First-principles data

In2Ga5P5Sb2 (R3m), at 0.5 GPa; r2SCAN; relative change in volume ΔV/V_0: -0.724 %
Hf3TiPt6 (Amm2), -1% biaxial strain in the (001) plane; r2SCAN; mean density of states in a window of roughly ±0.2 eV centred on E_F: 0.482 states/eV per atom; elastic strain energy: 3.935 meV per atom; average in-plane normal stress (+ tensile, − compressive): -3.648 GPa
Mg2RhCuO6 (R3), +3% uniaxial strain along [11-20], other dimensions held; r2SCAN; ⟨d_NN⟩: 1.965 Å; smallest first-neighbour distance of rhodium: 1.930 Å; maximum first-shell Rh–neighbour separation r_max: 2.028 Å
TlF (thallium fluoride) (P6_3/mmc); HSE06; theoretical bandgap energy: 3.79 eV
B11 TiAg (P4/nmm), under uniaxial strain of +1.6% in the [110] direction; LDA; mean density of states in a window of roughly ±0.2 eV centred on E_F: 0.493 states/eV per atom
Zr-Cu-Ga compound ZrCu2Ga (P6_3/mmc); PBEsol; formation energy: -0.36 eV/atom
Co-Ga-In compound Co3Ga2In2 (R-3m), (10-10) in-plane biaxial strain of +1.5%; PET-OMat-S (machine-learned potential); volume: 15.6 Å^3/atom
C10H10FeN4O10 (P-1); optB88-vdW; maximum local spin moment: 1.888 μB